Calculated properties

An In atom (bonded to 4 O and 1 H; to 5 O without the defect; 1.90 Å from the defect) at an O vacancy holding one H (charge +1; as H on metal; the missing O was bonded to 1 In, 1 Ga and 2 Zn; nearest metals In at 2.0 Å, Zn at 2.1 Å, Zn at 2.3 Å, Ga at 2.5 Å and In at 3.6 Å) in non-crystalline In–Ga–Zn oxide with [In]:[Ga]:[Zn] = 3:2:1 was studied in r2SCAN (remark: such values missed their lab check, which had only other elements; a learned potential made the glass; includes a lasting rearrangement of the glass), where its ¹¹⁵In nuclear quadrupole coupling constant (C_Q) equals -110 MHz and its η (EFG) equals 0.80.

Within LAK on r2SCAN geometries, an In atom (bonded to 5 O; 2.10 Å from the defect) at an O vacancy (charge +2; the missing O was bonded to 3 In; nearest metals In at 2.0 Å, In at 2.1 Å, In at 2.2 Å, In at 3.4 Å and In at 3.6 Å) in amorphous In2O3 (remark: such values missed their lab check, which had only other elements; a learned potential made the glass) is found to have a ¹¹⁵In nuclear quadrupole coupling constant (C_Q) of -174 MHz.

An In atom (bonded to 4 O; 3.85 Å from the defect) at interstitial H (charge +1; as a hydroxyl; nearest metals In at 2.6 Å, In at 2.8 Å, In at 2.9 Å, In at 2.9 Å and In at 3.1 Å) in amorphous ternary oxide containing indium and zinc in a mole ratio of 5 to 1 was studied in HSE06 on r2SCAN geometries (remark: such values missed their lab check, which had only other elements; a learned potential made the glass), where its ¹¹⁵In nuclear quadrupole coupling constant (C_Q) equals 287 MHz.

An In atom (bonded to 5 O at 2.01 to 2.22 Å) in non-crystalline In–Ga–Zn oxide with [In]:[Ga]:[Zn] = 5:1:6 (defect-free, quenched sample 5) was studied in LAK on r2SCAN geometries (remark: such values missed their lab check, which had only other elements; a learned potential made the glass), where its ¹¹⁵In nuclear quadrupole coupling constant (C_Q) equals 210 MHz.

Within HSE06 on r2SCAN geometries, an In atom (bonded to 6 O; 3.82 Å from the defect) at an O vacancy (charge 0; the missing O was bonded to 2 In and 1 Zn; nearest metals In at 1.5 Å, In at 1.9 Å, Zn at 2.1 Å, Zn at 3.6 Å and In at 3.6 Å) in amorphous ternary oxide containing indium and zinc in a mole ratio of 2 to 1 (remark: such values missed their lab check, which had only other elements; a learned potential made the glass; includes a lasting rearrangement of the glass) is found to have a ¹¹⁵In nuclear quadrupole coupling constant (C_Q) of -280 MHz.

An In atom (bonded to 4 O; to 5 O without the defect; 3.08 Å from the defect) at interstitial H (charge -1; as a hydroxyl; nearest metals Ga at 2.4 Å, Ga at 2.5 Å, In at 2.6 Å, Ga at 2.7 Å and In at 2.9 Å) in non-crystalline In–Ga–Zn oxide with [In]:[Ga]:[Zn] = 2:3:1 was studied in HSE06 on r2SCAN geometries (remark: such values missed their lab check, which had only other elements; a learned potential made the glass; it may ionize in a larger cell; metals trap two of the electrons, and in HSE06 such forms are almost never as stable as charge +1), where its ¹¹⁵In nuclear quadrupole coupling constant (C_Q) equals -186 MHz.

Within r2SCAN, an In atom (bonded to 5 O; to 6 O without the defect; 2.43 Å from the defect) at an O vacancy (charge 0; the missing O was bonded to 2 In, 1 Ga and 1 Zn; nearest metals In at 2.3 Å, In at 2.4 Å, Zn at 2.5 Å, Ga at 3.0 Å and Zn at 3.2 Å) in non-crystalline In–Ga–Zn oxide with [In]:[Ga]:[Zn] = 2:1:3 (remark: such values missed their lab check, which had only other elements; a learned potential made the glass) is found to have a ¹¹⁵In nuclear quadrupole coupling constant (C_Q) of 296 MHz and a η (EFG) of 0.38.

Within r2SCAN, an In atom (bonded to 5 O; 3.65 Å from the defect) at an O vacancy with one H 2.3 Å away (charge -1; as H on metal; the missing O was bonded to 1 In and 2 Ga; the metals nearest to the vacant site are Ga at 1.7 Å, In at 1.7 Å, Ga at 2.2 Å, Zn at 3.2 Å and In at 3.2 Å) in non-crystalline In–Ga–Zn oxide with [In]:[Ga]:[Zn] = 2:1:1 (remark: such values missed their lab check, which had only other elements; a learned potential made the glass; it may ionize in a larger cell; metals trap two of the electrons, and in HSE06 such forms are almost never as stable as charge +1) is found to have a ¹¹⁵In nuclear quadrupole coupling constant (C_Q) of -342 MHz and a η (EFG) of 0.89.

An In atom (bonded to 5 O at 2.03 to 2.28 Å) in amorphous ternary oxide containing indium and zinc in a mole ratio of 1 to 2 (defect-free, quenched sample 4) was studied in LAK on r2SCAN geometries (remark: such values missed their lab check, which had only other elements; a learned potential made the glass), where its ¹¹⁵In nuclear quadrupole coupling constant (C_Q) equals 124 MHz.

Within HSE06 on r2SCAN geometries, an In atom (bonded to 6 O; 3.71 Å from the defect) at an O vacancy with one H 2.3 Å away (charge -1; as H on metal; the missing O was bonded to 3 In and 1 Ga; the metals nearest to the vacant site are Ga at 1.8 Å, In at 2.1 Å, In at 2.3 Å, In at 2.7 Å and Zn at 3.0 Å) in non-crystalline In–Ga–Zn oxide with [In]:[Ga]:[Zn] = 3:1:2 (remark: such values missed their lab check, which had only other elements; a learned potential made the glass; the structure isn't a minimum in HSE06; it may ionize in a larger cell; metals trap two of the electrons, and in HSE06 such forms are almost never as stable as charge +1) is found to have a ¹¹⁵In nuclear quadrupole coupling constant (C_Q) of 166 MHz.

Within LAK on r2SCAN geometries, an In atom (bonded to 5 O; to 6 O without the defect; 2.50 Å from the defect) at interstitial H (charge -1; as a hydroxyl; nearest metals In at 2.4 Å, In at 2.5 Å, In at 2.5 Å, In at 2.9 Å and Ga at 3.2 Å) in amorphous ternary oxide containing indium and gallium in a mole ratio of 2 to 1 (remark: such values missed their lab check, which had only other elements; a learned potential made the glass; it may ionize in a larger cell; metals trap two of the electrons, and in HSE06 such forms are almost never as stable as charge +1; includes a lasting rearrangement of the glass; the sign means little, as η is near 1) is found to have a ¹¹⁵In nuclear quadrupole coupling constant (C_Q) of 225 MHz.

Within LAK on r2SCAN geometries, an In atom (bonded to 6 O; 3.67 Å from the defect) at interstitial H (charge +1; as a hydroxyl; nearest metals Ga at 2.4 Å, In at 2.6 Å, Ga at 2.7 Å, Ga at 2.9 Å and Ga at 3.0 Å) in amorphous ternary oxide containing indium and gallium in a mole ratio of 1 to 5 (remark: such values missed their lab check, which had only other elements; a learned potential made the glass) is found to have a ¹¹⁵In nuclear quadrupole coupling constant (C_Q) of 245 MHz.

Within r2SCAN with semicore states, an In atom (bonded to 5 O at 2.04 to 2.26 Å) in melt-quenched amorphous InGaZnO4 (quench rate 3 K/ps) (defect-free, quenched sample 6) (remark: such values missed their lab check, which had only other elements; a learned potential made the glass) is found to have a ¹¹⁵In nuclear quadrupole coupling constant (C_Q) of 111 MHz.

Within LAK on r2SCAN geometries, an In atom (bonded to 5 O; 3.46 Å from the defect) at an O vacancy holding one H (charge +1; as H on metal; the missing O was bonded to 4 In; nearest metals In at 2.2 Å, In at 2.4 Å, In at 2.6 Å, In at 2.7 Å and Ga at 2.9 Å) in amorphous ternary oxide containing indium and gallium in a mole ratio of 3 to 1 (remark: such values missed their lab check, which had only other elements; a learned potential made the glass) is found to have a ¹¹⁵In nuclear quadrupole coupling constant (C_Q) of -133 MHz.

Within r2SCAN, an In atom (bonded to 6 O; 3.98 Å from the defect) at an O vacancy holding one H (charge -1; as H on metal; the missing O was bonded to 1 In and 2 Ga; nearest metals Ga at 1.7 Å, Ga at 1.9 Å, In at 2.2 Å, In at 3.2 Å and Ga at 3.5 Å) in amorphous ternary oxide containing indium and gallium in a mole ratio of 1 to 2 (remark: such values missed their lab check, which had only other elements; a learned potential made the glass; the structure isn't a minimum in HSE06; metals trap two of the electrons, and in HSE06 such forms are almost never as stable as charge +1) is found to have a ¹¹⁵In nuclear quadrupole coupling constant (C_Q) of -155 MHz and a η (EFG) of 0.83.

Within LAK on r2SCAN geometries, an In atom (bonded to 6 O at 2.14 to 2.37 Å) in amorphous In-Zn oxide (In:Zn = 1:1) (defect-free, quenched sample 6) (remark: such values missed their lab check, which had only other elements; a learned potential made the glass) is found to have a ¹¹⁵In nuclear quadrupole coupling constant (C_Q) of -109 MHz.

Within r2SCAN, an In atom (bonded to 5 O; 2.96 Å from the defect) at interstitial H (charge -1; as a hydroxyl; nearest metals Zn at 2.3 Å, In at 2.6 Å, In at 2.6 Å, Zn at 2.9 Å and In at 3.0 Å) in non-crystalline In–Ga–Zn oxide with [In]:[Ga]:[Zn] = 4:1:1 (remark: such values missed their lab check, which had only other elements; a learned potential made the glass; it may ionize in a larger cell; metals trap two of the electrons, and in HSE06 such forms are almost never as stable as charge +1) is found to have a ¹¹⁵In nuclear quadrupole coupling constant (C_Q) of 270 MHz and a η (EFG) of 0.32.

An In atom (bonded to 6 O at 2.16 to 2.31 Å) in amorphous ternary oxide containing indium and zinc in a mole ratio of 1 to 5 (defect-free, quenched sample 3) was studied in LAK on r2SCAN geometries (remark: such values missed their lab check, which had only other elements; a learned potential made the glass), where its ¹¹⁵In nuclear quadrupole coupling constant (C_Q) equals 168 MHz.

Within r2SCAN, an In atom (bonded to 5 O and 1 H; to 5 O without the defect; 1.90 Å from the defect) at an O vacancy holding one H (charge -1; as H on metal; the missing O was bonded to 1 In, 1 Ga and 1 Zn; nearest metals Ga at 1.5 Å, In at 1.8 Å, Zn at 2.3 Å, In at 3.4 Å and Ga at 3.6 Å) in non-crystalline In–Ga–Zn oxide with [In]:[Ga]:[Zn] = 1:4:1 (remark: such values missed their lab check, which had only other elements; a learned potential made the glass; metals trap two of the electrons, and in HSE06 such forms are almost never as stable as charge +1) is found to have a ¹¹⁵In nuclear quadrupole coupling constant (C_Q) of -115 MHz and a η (EFG) of 0.83.

An In atom (neighbours O at 2.01, 2.07, 2.13, 2.15 and 2.30 Å; nearest metal Ga at 3.03 Å; 2.38 Å from the defect) at an O vacancy (charge +2; the missing O was bonded to 3 In and 1 Ga; nearest metals In at 2.4 Å, In at 2.5 Å, Ga at 2.7 Å, In at 2.7 Å and Ga at 3.2 Å) in amorphous ternary oxide containing indium and gallium in a mole ratio of 1 to 1 was studied in HSE06 on r2SCAN geometries (remark: such values missed their lab check, which had only other elements; a learned potential made the glass; the structure isn't a minimum in HSE06), where its ¹¹⁵In nuclear quadrupole coupling constant (C_Q) equals -334 MHz and its η (EFG) equals 0.86.

An In atom (bonded to 5 O; 3.16 Å from the defect) at an O vacancy holding two H (charge 0; as two H on metals; the missing O was bonded to 2 In and 1 Ga; nearest metals In at 1.8 Å, In at 2.1 Å, Ga at 2.9 Å, In at 3.2 Å and In at 3.5 Å) in non-crystalline In–Ga–Zn oxide with [In]:[Ga]:[Zn] = 10:1:1 was studied in r2SCAN (remark: such values missed their lab check, which had only other elements; a learned potential made the glass), where its ¹¹⁵In nuclear quadrupole coupling constant (C_Q) equals -219 MHz and its η (EFG) equals 0.55.